crystal & system & theory & remark & alloy formation energy referenced to the corresponding BiSbSeTe₂ and BiSbSTe₂ sheets [meV/atom] \\
\hline
Bi₂Sb₂SeSTe₄ & two-dimensional crystal & LDA & doubtful: it includes the strain energy of another functional's geometry & 2.378 \\